Relaxed structures from a DFT study of SiH2I adsorbed on Ni/Si-terminated NiSi(111) precovered with 5.2 I per nm²

They can include metastable forms and reference structures, such as a clean host or a free molecule. Learned potentials proposed many of the starting structures, and made any amorphous part.

A slab (H2I7Ni42Si49), relaxed in rev-vdW-DF2 with the first 51 atoms held:
100
Lattice="12.2077 0 0 -3.6401 9.4845 0 0 0 25" pbc="T T F"
Si 10.925 0.632 6
Si 5.643 3.794 6
Si 0.36 6.955 6
Ni 10.224 2.833 6.214
Ni 4.942 5.995 6.214
Ni -0.341 9.156 6.214
Si 5.426 0.475 6.349
Si 0.144 3.637 6.349
Si 7.069 6.798 6.349
Si 1.746 1.488 6.425
Si 8.671 4.65 6.425
Si 3.389 7.811 6.425
Ni 3.874 2.291 6.56
Ni -1.409 5.453 6.56
Ni 5.516 8.614 6.56
Si 8.455 1.331 6.774
Si 3.172 4.492 6.774
Si -2.11 7.654 6.774
Ni 6.365 2.25 7.511
Ni 1.083 5.412 7.511
Ni 8.008 8.573 7.511
Ni -0.119 1.743 7.78
Ni 6.806 4.905 7.78
Ni 1.523 8.066 7.78
Si 9.998 2.662 8.517
Si 4.716 5.824 8.517
Si -0.567 8.985 8.517
Ni 2.372 1.702 8.731
Ni 9.297 4.863 8.731
Ni 4.015 8.025 8.731
Si 6.102 0.357 8.942
Si 4.499 2.505 8.866
Si 0.82 3.518 8.942
Si -0.783 5.667 8.866
Si 7.745 6.68 8.942
Si 6.142 8.828 8.866
Ni 8.229 1.16 9.077
Ni 2.947 4.321 9.077
Ni -2.336 7.483 9.077
Si 0.603 0.2 9.291
Si 7.528 3.361 9.291
Si 2.246 6.522 9.291
Ni 10.721 1.119 10.028
Ni 5.438 4.28 10.028
Ni 0.156 7.441 10.028
Ni 4.236 0.612 10.296
Ni -1.046 3.773 10.296
Ni 5.879 6.934 10.296
Si 2.147 1.531 11.033
Si 9.072 4.692 11.033
Si 3.789 7.854 11.033
Ni 8.363 6.918 11.195
Ni 6.712 0.582 11.278
Ni 1.409 3.72 11.254
Si 8.857 1.408 11.389
Si 5.15 2.398 11.389
Si 3.566 4.54 11.395
Si -0.125 5.551 11.431
Si -1.704 7.71 11.408
Si 6.795 8.717 11.437
Ni 2.035 6.311 11.508
Ni 0.386 0.002 11.565
Ni 7.302 3.211 11.616
Si -0.371 2.226 11.829
Si 6.632 5.413 11.782
Si 1.317 8.529 11.848
Ni 9.747 3.18 12.669
Ni 4.47 6.279 12.692
Ni -0.832 9.477 12.7
Ni 3.264 2.668 12.786
Ni -2 5.82 12.837
Ni 4.92 8.952 12.829
Si 8.169 6.628 13.535
Si 6.517 0.294 13.628
Ni 5.717 2.479 13.57
Si 1.26 3.497 13.644
Ni 0.526 5.735 13.593
Ni 7.408 8.89 13.618
Si 2.561 6.637 13.789
Si 0.93 0.456 13.863
Si 9.431 1.21 14.01
Si 7.818 3.034 14.012
Si 4.268 4.288 14.035
Ni 6.444 5.013 13.963
Si -0.992 7.487 13.98
Ni -0.6 2.041 14.092
Ni 1.11 8.333 14.138
Si 4.064 1.133 14.324
Si -1.091 4.301 14.32
Si 5.831 7.322 14.268
I -2.416 8.374 16.129
I 7.5 4.318 16.29
I 10.54 1.39 16.426
I 3.205 4.186 16.494
Si 4.07 1.458 16.672
I 5.224 7.485 16.694
I -0.873 5.011 16.755
I 1.371 8.406 16.759
H 5.304 2.03 17.273
H 2.945 1.249 17.623

A slab (H2I7Ni42Si49), relaxed in rev-vdW-DF2 with the first 51 atoms held:
100
Lattice="12.2077 0 0 -3.6401 9.4845 0 0 0 25" pbc="T T F"
Si 10.925 0.632 6
Si 5.643 3.794 6
Si 0.36 6.955 6
Ni 10.224 2.833 6.214
Ni 4.942 5.995 6.214
Ni -0.341 9.156 6.214
Si 5.426 0.475 6.349
Si 0.144 3.637 6.349
Si 7.069 6.798 6.349
Si 1.746 1.488 6.425
Si 8.671 4.65 6.425
Si 3.389 7.811 6.425
Ni 3.874 2.291 6.56
Ni -1.409 5.453 6.56
Ni 5.516 8.614 6.56
Si 8.455 1.331 6.774
Si 3.172 4.492 6.774
Si -2.11 7.654 6.774
Ni 6.365 2.25 7.511
Ni 1.083 5.412 7.511
Ni 8.008 8.573 7.511
Ni -0.119 1.743 7.78
Ni 6.806 4.905 7.78
Ni 1.523 8.066 7.78
Si 9.998 2.662 8.517
Si 4.716 5.824 8.517
Si -0.567 8.985 8.517
Ni 2.372 1.702 8.731
Ni 9.297 4.863 8.731
Ni 4.015 8.025 8.731
Si 6.102 0.357 8.942
Si 4.499 2.505 8.866
Si 0.82 3.518 8.942
Si -0.783 5.667 8.866
Si 7.745 6.68 8.942
Si 6.142 8.828 8.866
Ni 8.229 1.16 9.077
Ni 2.947 4.321 9.077
Ni -2.336 7.483 9.077
Si 0.603 0.2 9.291
Si 7.528 3.361 9.291
Si 2.246 6.522 9.291
Ni 10.721 1.119 10.028
Ni 5.438 4.28 10.028
Ni 0.156 7.441 10.028
Ni 4.236 0.612 10.296
Ni -1.046 3.773 10.296
Ni 5.879 6.934 10.296
Si 2.147 1.531 11.033
Si 9.072 4.692 11.033
Si 3.789 7.854 11.033
Ni 1.433 3.747 11.202
Ni 8.383 6.917 11.222
Ni 6.695 0.567 11.303
Si 8.851 1.389 11.428
Si 5.157 2.391 11.408
Si 3.568 4.537 11.399
Si -0.129 5.548 11.43
Si -1.699 7.727 11.38
Si 6.796 8.721 11.413
Ni 0.379 0.056 11.608
Ni 7.313 3.205 11.606
Ni 2.026 6.316 11.552
Si -0.324 2.249 11.787
Si 6.626 5.403 11.77
Si 1.28 8.544 11.827
Ni 2.827 0.005 12.655
Ni 9.755 3.166 12.667
Ni 4.442 6.294 12.687
Ni 3.272 2.64 12.825
Ni -1.994 5.773 12.841
Ni 4.904 8.947 12.824
Si 1.254 3.476 13.538
Ni 5.758 2.499 13.58
Ni 0.488 5.715 13.604
Si 8.194 6.65 13.562
Ni 7.344 8.836 13.601
Si 6.522 0.29 13.719
Si 4.309 4.298 13.95
Si 2.573 6.717 13.87
Si 9.499 1.182 14.023
Ni -0.492 1.843 13.967
Si 7.86 3.028 14.048
Ni 6.453 5.048 13.966
Si -1.136 7.513 13.993
Si -2.734 9.332 13.971
Ni 1.038 8.304 14.077
Si -1.071 4.145 14.283
Si 5.828 7.309 14.266
Si 4.121 1.1 14.357
I 0.758 1.139 16.223
I 3.027 5.227 16.176
I 7.314 4.415 16.292
I -0.05 7.685 16.413
Si 4.373 1.578 16.683
I 5.887 7.925 16.717
I -1.299 4.17 16.798
H 4.579 3.04 16.894
I 6.574 0.574 17.284
H 3.42 1.091 17.717

A slab (H2I7Ni42Si49), relaxed in rev-vdW-DF2 with the first 51 atoms held:
100
Lattice="12.2077 0 0 -3.6401 9.4845 0 0 0 25" pbc="T T F"
Si 10.925 0.632 6
Si 5.643 3.794 6
Si 0.36 6.955 6
Ni 10.224 2.833 6.214
Ni 4.942 5.995 6.214
Ni -0.341 9.156 6.214
Si 5.426 0.475 6.349
Si 0.144 3.637 6.349
Si 7.069 6.798 6.349
Si 1.746 1.488 6.425
Si 8.671 4.65 6.425
Si 3.389 7.811 6.425
Ni 3.874 2.291 6.56
Ni -1.409 5.453 6.56
Ni 5.516 8.614 6.56
Si 8.455 1.331 6.774
Si 3.172 4.492 6.774
Si -2.11 7.654 6.774
Ni 6.365 2.25 7.511
Ni 1.083 5.412 7.511
Ni 8.008 8.573 7.511
Ni -0.119 1.743 7.78
Ni 6.806 4.905 7.78
Ni 1.523 8.066 7.78
Si 9.998 2.662 8.517
Si 4.716 5.824 8.517
Si -0.567 8.985 8.517
Ni 2.372 1.702 8.731
Ni 9.297 4.863 8.731
Ni 4.015 8.025 8.731
Si 6.102 0.357 8.942
Si 4.499 2.505 8.866
Si 0.82 3.518 8.942
Si -0.783 5.667 8.866
Si 7.745 6.68 8.942
Si 6.142 8.828 8.866
Ni 8.229 1.16 9.077
Ni 2.947 4.321 9.077
Ni -2.336 7.483 9.077
Si 0.603 0.2 9.291
Si 7.528 3.361 9.291
Si 2.246 6.522 9.291
Ni 10.721 1.119 10.028
Ni 5.438 4.28 10.028
Ni 0.156 7.441 10.028
Ni 4.236 0.612 10.296
Ni -1.046 3.773 10.296
Ni 5.879 6.934 10.296
Si 2.147 1.531 11.033
Si 9.072 4.692 11.033
Si 3.789 7.854 11.033
Ni 1.413 3.731 11.231
Ni 8.38 6.908 11.187
Ni 6.71 0.586 11.26
Si 8.855 1.39 11.408
Si 5.152 2.397 11.405
Si 3.567 4.547 11.398
Si -0.132 5.548 11.425
Si -1.688 7.706 11.418
Si 6.811 8.713 11.443
Ni 2.028 6.309 11.538
Ni -3.246 9.473 11.526
Ni 7.299 3.207 11.627
Si -0.353 2.213 11.85
Si 6.64 5.416 11.777
Si 1.31 8.552 11.85
Ni 9.744 3.172 12.655
Ni 4.445 6.307 12.706
Ni -0.845 9.448 12.71
Ni 3.257 2.653 12.78
Ni -2.007 5.843 12.814
Ni 4.911 8.938 12.814
Si 8.217 6.721 13.55
Ni 5.69 2.457 13.627
Si 1.221 3.458 13.586
Ni 0.488 5.702 13.611
Ni 7.401 8.913 13.629
Si 6.54 0.306 13.67
Si 0.892 0.313 13.836
Si 4.322 4.3 13.942
Si 2.528 6.656 13.866
Si 9.458 1.193 13.982
Si 7.808 3.025 14.034
Ni 6.482 5.065 13.969
Ni -0.591 1.987 14.124
Ni 1.083 8.353 14.109
Si -1.026 7.441 14.174
Si -1.181 4.308 14.282
Si 5.867 7.348 14.274
Si 3.978 1.113 14.359
H -0.409 1.843 15.8
I 3.211 5.223 16.151
Si 10.942 3.109 16.267
I 7.309 4.332 16.333
I 2.03 8.747 16.495
I 2.805 1.603 16.555
I -1.942 7.322 16.552
I 5.92 8.057 16.697
H 9.666 2.517 16.75
I -0.036 3.863 18.266

A slab (H2I7Ni42Si49), relaxed in rev-vdW-DF2 with the first 51 atoms held:
100
Lattice="12.2077 0 0 -3.6401 9.4845 0 0 0 25" pbc="T T F"
Si 10.925 0.632 6
Si 5.643 3.794 6
Si 0.36 6.955 6
Ni 10.224 2.833 6.214
Ni 4.942 5.995 6.214
Ni -0.341 9.156 6.214
Si 5.426 0.475 6.349
Si 0.144 3.637 6.349
Si 7.069 6.798 6.349
Si 1.746 1.488 6.425
Si 8.671 4.65 6.425
Si 3.389 7.811 6.425
Ni 3.874 2.291 6.56
Ni -1.409 5.453 6.56
Ni 5.516 8.614 6.56
Si 8.455 1.331 6.774
Si 3.172 4.492 6.774
Si -2.11 7.654 6.774
Ni 6.365 2.25 7.511
Ni 1.083 5.412 7.511
Ni 8.008 8.573 7.511
Ni -0.119 1.743 7.78
Ni 6.806 4.905 7.78
Ni 1.523 8.066 7.78
Si 9.998 2.662 8.517
Si 4.716 5.824 8.517
Si -0.567 8.985 8.517
Ni 2.372 1.702 8.731
Ni 9.297 4.863 8.731
Ni 4.015 8.025 8.731
Si 6.102 0.357 8.942
Si 4.499 2.505 8.866
Si 0.82 3.518 8.942
Si -0.783 5.667 8.866
Si 7.745 6.68 8.942
Si 6.142 8.828 8.866
Ni 8.229 1.16 9.077
Ni 2.947 4.321 9.077
Ni -2.336 7.483 9.077
Si 0.603 0.2 9.291
Si 7.528 3.361 9.291
Si 2.246 6.522 9.291
Ni 10.721 1.119 10.028
Ni 5.438 4.28 10.028
Ni 0.156 7.441 10.028
Ni 4.236 0.612 10.296
Ni -1.046 3.773 10.296
Ni 5.879 6.934 10.296
Si 2.147 1.531 11.033
Si 9.072 4.692 11.033
Si 3.789 7.854 11.033
Ni 6.722 0.586 11.188
Ni 1.439 3.746 11.239
Ni 8.346 6.876 11.243
Si 8.857 1.366 11.404
Si 5.168 2.393 11.427
Si 3.59 4.569 11.407
Si -0.125 5.561 11.393
Si -1.711 7.692 11.414
Si 6.812 8.701 11.455
Ni -3.241 9.469 11.529
Ni 7.316 3.157 11.565
Ni 2.031 6.366 11.601
Si -0.321 2.208 11.814
Si 6.561 5.389 11.847
Si 1.341 8.566 11.784
Ni 9.705 3.147 12.682
Ni 4.48 6.354 12.655
Ni -0.831 9.439 12.71
Ni 3.289 2.627 12.778
Ni -2.017 5.834 12.829
Ni 4.926 8.956 12.839
Si 6.517 0.302 13.527
Ni 5.749 2.559 13.619
Si 1.28 3.443 13.585
Ni 0.468 5.665 13.571
Si 8.161 6.647 13.648
Ni 7.44 8.891 13.639
Si 0.915 0.324 13.853
Si 7.814 3.623 13.866
Si 9.56 1.149 13.965
Si 4.178 4.388 13.975
Si 2.57 6.228 14.037
Ni 1.161 8.196 13.973
Ni -0.547 1.999 14.065
Si -1.002 7.458 14.101
Si -1.099 4.223 14.179
Ni 6.3 5.211 14.177
Si 4.153 1.019 14.273
Si 5.817 7.449 14.398
I 8.118 1.928 16.059
I 2.168 7.521 16.312
Si 5.816 4.745 16.39
I -2.014 7.409 16.441
I 3.405 1.413 16.64
H 5.623 3.283 16.605
I -0.731 3.377 16.555
I 6.024 8.288 16.799
H 4.613 5.421 16.975
I 7.574 5.059 18.189

A slab (H2I7Ni42Si49), relaxed in rev-vdW-DF2 with the first 51 atoms held:
100
Lattice="12.2077 0 0 -3.6401 9.4845 0 0 0 25" pbc="T T F"
Si 10.925 0.632 6
Si 5.643 3.794 6
Si 0.36 6.955 6
Ni 10.224 2.833 6.214
Ni 4.942 5.995 6.214
Ni -0.341 9.156 6.214
Si 5.426 0.475 6.349
Si 0.144 3.637 6.349
Si 7.069 6.798 6.349
Si 1.746 1.488 6.425
Si 8.671 4.65 6.425
Si 3.389 7.811 6.425
Ni 3.874 2.291 6.56
Ni -1.409 5.453 6.56
Ni 5.516 8.614 6.56
Si 8.455 1.331 6.774
Si 3.172 4.492 6.774
Si -2.11 7.654 6.774
Ni 6.365 2.25 7.511
Ni 1.083 5.412 7.511
Ni 8.008 8.573 7.511
Ni -0.119 1.743 7.78
Ni 6.806 4.905 7.78
Ni 1.523 8.066 7.78
Si 9.998 2.662 8.517
Si 4.716 5.824 8.517
Si -0.567 8.985 8.517
Ni 2.372 1.702 8.731
Ni 9.297 4.863 8.731
Ni 4.015 8.025 8.731
Si 6.102 0.357 8.942
Si 4.499 2.505 8.866
Si 0.82 3.518 8.942
Si -0.783 5.667 8.866
Si 7.745 6.68 8.942
Si 6.142 8.828 8.866
Ni 8.229 1.16 9.077
Ni 2.947 4.321 9.077
Ni -2.336 7.483 9.077
Si 0.603 0.2 9.291
Si 7.528 3.361 9.291
Si 2.246 6.522 9.291
Ni 10.721 1.119 10.028
Ni 5.438 4.28 10.028
Ni 0.156 7.441 10.028
Ni 4.236 0.612 10.296
Ni -1.046 3.773 10.296
Ni 5.879 6.934 10.296
Si 2.147 1.531 11.033
Si 9.072 4.692 11.033
Si 3.789 7.854 11.033
Ni 6.73 0.579 11.182
Ni 8.344 6.892 11.234
Ni 1.417 3.752 11.269
Si 8.866 1.376 11.402
Si 3.565 4.542 11.404
Si -0.14 5.563 11.416
Si -1.711 7.715 11.411
Si 6.787 8.709 11.43
Si 5.162 2.389 11.458
Ni 7.309 3.154 11.537
Ni -3.264 9.47 11.518
Ni 2.014 6.376 11.641
Si -0.323 2.218 11.836
Si 1.333 8.573 11.77
Si 6.582 5.377 11.852
Ni 9.713 3.129 12.648
Ni 4.463 6.321 12.634
Ni 3.256 2.614 12.819
Ni -2.027 5.841 12.808
Ni 4.904 9.006 12.822
Ni -0.861 9.452 12.755
Si 6.57 0.424 13.533
Ni 0.395 5.617 13.635
Si 8.154 6.657 13.589
Ni 7.375 8.866 13.614
Ni 5.737 2.595 13.663
Si 1.243 3.452 13.718
Si 0.84 0.258 13.852
Si 7.835 3.373 13.872
Si 4.192 4.357 13.98
Si 2.529 6.118 14.031
Ni 1.202 8.214 13.952
Ni -0.614 1.986 14.053
Ni 6.371 5.126 14.124
Si -0.99 7.473 14.065
Si 9.467 1.121 14.226
Si 4.211 1 14.268
Si -1.309 4.236 14.307
Si 5.7 7.441 14.264
H 6.573 4.939 15.762
I 2.241 7.504 16.227
I 0.698 2.348 16.298
Si 6.246 6.424 16.272
I -1.789 8.076 16.437
I 9.769 4.454 16.561
I 8.851 0.75 16.692
I 4.443 1.694 16.685
H 7.548 6.93 16.784
I 4.902 5.786 18.248

A slab (I6Ni42Si48), relaxed in rev-vdW-DF2 with the first 51 atoms held:
96
Lattice="12.2077 0 0 -3.6401 9.4845 0 0 0 25" pbc="T T F"
Si 10.925 0.632 6
Si 5.643 3.794 6
Si 0.36 6.955 6
Ni 10.224 2.833 6.214
Ni 4.942 5.995 6.214
Ni -0.341 9.156 6.214
Si 5.426 0.475 6.349
Si 0.144 3.637 6.349
Si 7.069 6.798 6.349
Si 1.746 1.488 6.425
Si 8.671 4.65 6.425
Si 3.389 7.811 6.425
Ni 3.874 2.291 6.56
Ni -1.409 5.453 6.56
Ni 5.516 8.614 6.56
Si 8.455 1.331 6.774
Si 3.172 4.492 6.774
Si -2.11 7.654 6.774
Ni 6.365 2.25 7.511
Ni 1.083 5.412 7.511
Ni 8.008 8.573 7.511
Ni -0.119 1.743 7.78
Ni 6.806 4.905 7.78
Ni 1.523 8.066 7.78
Si 9.998 2.662 8.517
Si 4.716 5.824 8.517
Si -0.567 8.985 8.517
Ni 2.372 1.702 8.731
Ni 9.297 4.863 8.731
Ni 4.015 8.025 8.731
Si 6.102 0.357 8.942
Si 4.499 2.505 8.866
Si 0.82 3.518 8.942
Si -0.783 5.667 8.866
Si 7.745 6.68 8.942
Si 6.142 8.828 8.866
Ni 8.229 1.16 9.077
Ni 2.947 4.321 9.077
Ni -2.336 7.483 9.077
Si 0.603 0.2 9.291
Si 7.528 3.361 9.291
Si 2.246 6.522 9.291
Ni 10.721 1.119 10.028
Ni 5.438 4.28 10.028
Ni 0.156 7.441 10.028
Ni 4.236 0.612 10.296
Ni -1.046 3.773 10.296
Ni 5.879 6.934 10.296
Si 2.147 1.531 11.033
Si 9.072 4.692 11.033
Si 3.789 7.854 11.033
Ni 1.441 3.736 11.189
Ni 8.367 6.915 11.226
Ni 6.708 0.579 11.263
Si 8.859 1.396 11.412
Si 5.156 2.397 11.404
Si 3.578 4.536 11.416
Si -1.703 7.701 11.407
Si 6.816 8.721 11.405
Si -0.113 5.542 11.457
Ni 2.035 6.308 11.535
Ni 0.386 0.052 11.616
Ni 7.312 3.209 11.614
Si -0.321 2.248 11.8
Si 6.613 5.406 11.794
Si 1.29 8.529 11.831
Ni 2.807 0.001 12.626
Ni 9.755 3.172 12.671
Ni 4.432 6.27 12.733
Ni 3.263 2.668 12.834
Ni -2.005 5.777 12.816
Ni 4.935 8.929 12.774
Si 1.264 3.564 13.545
Si 6.559 0.26 13.611
Ni 5.754 2.485 13.587
Si 8.184 6.636 13.585
Ni 7.35 8.826 13.617
Ni 0.469 5.761 13.659
Si 2.532 6.656 13.857
Si 9.499 1.176 13.988
Ni -0.513 1.907 14.002
Si 7.864 3.022 14.046
Ni 6.447 5.026 13.988
Si -1.098 7.513 14.001
Si -2.733 9.33 14.024
Si 4.269 4.289 14.103
Ni 1.057 8.313 14.084
Si 4.153 1.061 14.179
Si -1.088 4.191 14.297
Si 5.789 7.313 14.283
I 0.55 1.198 16.27
I 7.374 4.302 16.324
I 4.307 0.073 16.545
I 3.331 4.409 16.482
I -1.05 4.814 16.748
I 5.302 7.921 16.67
